Relaxed structures from a DFT study of CHC(O)CC(O)O adsorbed on Ir(100)

They can include metastable forms and reference structures, such as a clean host or a free molecule. Learned potentials proposed many of the starting structures, and made any amorphous part.

A slab (C4HIr80O3), relaxed in rev-vdW-DF2 with the first 48 atoms held:
88
Lattice="10.9144 0 0 0 10.9144 0 0 0 25" pbc="T T F"
Ir 0 0 6
Ir 2.729 0 6
Ir 5.457 0 6
Ir 8.186 0 6
Ir 0 2.729 6
Ir 2.729 2.729 6
Ir 5.457 2.729 6
Ir 8.186 2.729 6
Ir 0 5.457 6
Ir 2.729 5.457 6
Ir 5.457 5.457 6
Ir 8.186 5.457 6
Ir 0 8.186 6
Ir 2.729 8.186 6
Ir 5.457 8.186 6
Ir 8.186 8.186 6
Ir 1.364 1.364 7.929
Ir 4.093 1.364 7.929
Ir 6.822 1.364 7.929
Ir 9.55 1.364 7.929
Ir 1.364 4.093 7.929
Ir 4.093 4.093 7.929
Ir 6.822 4.093 7.929
Ir 9.55 4.093 7.929
Ir 1.364 6.822 7.929
Ir 4.093 6.822 7.929
Ir 6.822 6.822 7.929
Ir 9.55 6.822 7.929
Ir 1.364 9.55 7.929
Ir 4.093 9.55 7.929
Ir 6.822 9.55 7.929
Ir 9.55 9.55 7.929
Ir 0 0 9.859
Ir 2.729 0 9.859
Ir 5.457 0 9.859
Ir 8.186 0 9.859
Ir 0 2.729 9.859
Ir 2.729 2.729 9.859
Ir 5.457 2.729 9.859
Ir 8.186 2.729 9.859
Ir 0 5.457 9.859
Ir 2.729 5.457 9.859
Ir 5.457 5.457 9.859
Ir 8.186 5.457 9.859
Ir 0 8.186 9.859
Ir 2.729 8.186 9.859
Ir 5.457 8.186 9.859
Ir 8.186 8.186 9.859
Ir 1.374 1.352 11.829
Ir 4.093 1.371 11.828
Ir 6.812 1.352 11.829
Ir 9.55 1.367 11.81
Ir 1.362 4.093 11.816
Ir 4.093 4.093 11.821
Ir 6.824 4.093 11.816
Ir 9.55 4.097 11.821
Ir 1.364 6.821 11.82
Ir 4.093 6.821 11.814
Ir 6.822 6.821 11.82
Ir 9.55 6.819 11.823
Ir 9.55 9.545 11.812
Ir 1.373 9.553 11.826
Ir 4.093 9.559 11.814
Ir 6.813 9.553 11.826
Ir 8.205 0.001 13.635
Ir 10.895 0.001 13.635
Ir -0.001 2.731 13.638
Ir 2.722 2.733 13.631
Ir 5.464 2.733 13.631
Ir 8.186 2.731 13.638
Ir 0.008 5.454 13.64
Ir 8.178 5.454 13.64
Ir 8.188 8.182 13.638
Ir 10.912 8.182 13.638
Ir 2.652 0.003 13.7
Ir 5.534 0.003 13.701
Ir 2.734 5.459 13.707
Ir 5.452 5.459 13.707
Ir 2.7 8.19 13.683
Ir 5.486 8.19 13.683
C 4.093 8.243 15.222
O 4.093 10.716 15.211
C 4.093 5.654 15.269
H 4.094 4.809 15.973
C 4.101 6.954 16.038
C 4.085 9.515 16.014
O 4.07 9.655 17.199
O 4.115 6.933 17.252

A slab (C4HIr80O3), relaxed in rev-vdW-DF2 with the first 48 atoms held:
88
Lattice="10.9144 0 0 0 10.9144 0 0 0 25" pbc="T T F"
Ir 0 0 6
Ir 2.729 0 6
Ir 5.457 0 6
Ir 8.186 0 6
Ir 0 2.729 6
Ir 2.729 2.729 6
Ir 5.457 2.729 6
Ir 8.186 2.729 6
Ir 0 5.457 6
Ir 2.729 5.457 6
Ir 5.457 5.457 6
Ir 8.186 5.457 6
Ir 0 8.186 6
Ir 2.729 8.186 6
Ir 5.457 8.186 6
Ir 8.186 8.186 6
Ir 1.364 1.364 7.929
Ir 4.093 1.364 7.929
Ir 6.822 1.364 7.929
Ir 9.55 1.364 7.929
Ir 1.364 4.093 7.929
Ir 4.093 4.093 7.929
Ir 6.822 4.093 7.929
Ir 9.55 4.093 7.929
Ir 1.364 6.822 7.929
Ir 4.093 6.822 7.929
Ir 6.822 6.822 7.929
Ir 9.55 6.822 7.929
Ir 1.364 9.55 7.929
Ir 4.093 9.55 7.929
Ir 6.822 9.55 7.929
Ir 9.55 9.55 7.929
Ir 0 0 9.859
Ir 2.729 0 9.859
Ir 5.457 0 9.859
Ir 8.186 0 9.859
Ir 0 2.729 9.859
Ir 2.729 2.729 9.859
Ir 5.457 2.729 9.859
Ir 8.186 2.729 9.859
Ir 0 5.457 9.859
Ir 2.729 5.457 9.859
Ir 5.457 5.457 9.859
Ir 8.186 5.457 9.859
Ir 0 8.186 9.859
Ir 2.729 8.186 9.859
Ir 5.457 8.186 9.859
Ir 8.186 8.186 9.859
Ir 1.379 1.354 11.833
Ir 6.807 1.354 11.833
Ir 9.55 1.374 11.804
Ir 1.364 4.093 11.822
Ir 4.093 4.093 11.828
Ir 6.822 4.093 11.822
Ir 9.55 4.1 11.821
Ir 1.356 6.807 11.809
Ir 4.093 6.817 11.797
Ir 6.83 6.806 11.809
Ir 9.55 6.813 11.815
Ir 9.55 9.544 11.807
Ir 1.367 9.56 11.819
Ir 4.093 9.566 11.809
Ir 6.819 9.559 11.819
Ir 4.093 1.341 11.872
Ir 8.217 0 13.631
Ir 10.883 0 13.631
Ir 2.724 2.749 13.647
Ir 5.462 2.749 13.647
Ir 8.188 2.732 13.639
Ir 10.912 2.732 13.639
Ir 0.006 5.456 13.642
Ir 8.18 5.456 13.642
Ir -0.001 8.182 13.631
Ir 2.693 8.184 13.634
Ir 5.492 8.184 13.634
Ir 8.187 8.182 13.631
Ir 2.642 0.023 13.736
Ir 5.544 0.023 13.736
Ir 2.745 5.481 13.719
Ir 5.441 5.481 13.72
C 4.093 8.378 15.135
C 4.092 5.813 15.296
C 4.093 9.828 15.613
O 2.972 10.462 15.756
O 5.214 10.461 15.756
H 4.091 4.997 16.036
C 4.088 7.151 16.016
O 4.082 7.22 17.232

A slab (C4HIr80O3), relaxed in rev-vdW-DF2 with the first 48 atoms held:
88
Lattice="10.9144 0 0 0 10.9144 0 0 0 25" pbc="T T F"
Ir 0 0 6
Ir 2.729 0 6
Ir 5.457 0 6
Ir 8.186 0 6
Ir 0 2.729 6
Ir 2.729 2.729 6
Ir 5.457 2.729 6
Ir 8.186 2.729 6
Ir 0 5.457 6
Ir 2.729 5.457 6
Ir 5.457 5.457 6
Ir 8.186 5.457 6
Ir 0 8.186 6
Ir 2.729 8.186 6
Ir 5.457 8.186 6
Ir 8.186 8.186 6
Ir 1.364 1.364 7.929
Ir 4.093 1.364 7.929
Ir 6.822 1.364 7.929
Ir 9.55 1.364 7.929
Ir 1.364 4.093 7.929
Ir 4.093 4.093 7.929
Ir 6.822 4.093 7.929
Ir 9.55 4.093 7.929
Ir 1.364 6.822 7.929
Ir 4.093 6.822 7.929
Ir 6.822 6.822 7.929
Ir 9.55 6.822 7.929
Ir 1.364 9.55 7.929
Ir 4.093 9.55 7.929
Ir 6.822 9.55 7.929
Ir 9.55 9.55 7.929
Ir 0 0 9.859
Ir 2.729 0 9.859
Ir 5.457 0 9.859
Ir 8.186 0 9.859
Ir 0 2.729 9.859
Ir 2.729 2.729 9.859
Ir 5.457 2.729 9.859
Ir 8.186 2.729 9.859
Ir 0 5.457 9.859
Ir 2.729 5.457 9.859
Ir 5.457 5.457 9.859
Ir 8.186 5.457 9.859
Ir 0 8.186 9.859
Ir 2.729 8.186 9.859
Ir 5.457 8.186 9.859
Ir 8.186 8.186 9.859
Ir 1.36 1.37 11.812
Ir 4.091 1.368 11.834
Ir 6.82 1.363 11.833
Ir 9.545 1.372 11.816
Ir 1.362 4.1 11.816
Ir 4.103 4.085 11.84
Ir 6.813 4.086 11.836
Ir 9.538 4.093 11.825
Ir 1.368 6.815 11.821
Ir 4.094 6.816 11.819
Ir 6.822 6.828 11.811
Ir 9.551 6.821 11.812
Ir 1.365 9.546 11.801
Ir 4.092 9.566 11.814
Ir 6.813 9.565 11.814
Ir 9.554 9.553 11.794
Ir 2.702 2.732 13.632
Ir 10.905 2.73 13.633
Ir 2.731 5.463 13.645
Ir 10.909 5.463 13.637
Ir -0.001 8.192 13.629
Ir 2.727 8.188 13.634
Ir 5.454 8.19 13.625
Ir 8.198 8.208 13.623
Ir 2.699 10.903 13.629
Ir 8.212 10.894 13.627
Ir 10.912 10.91 13.629
Ir 8.222 2.725 13.714
Ir 5.472 5.496 13.711
Ir 8.2 5.5 13.695
Ir 5.463 10.802 13.707
Ir 5.39 2.806 13.803
O 5.353 1.254 15.269
C 6.897 2.938 15.261
C 6.862 5.475 15.275
H 6.848 6.353 15.934
C 6.519 1.683 15.981
C 6.988 4.209 16.064
O 6.94 1.109 16.934
O 7.145 4.213 17.271
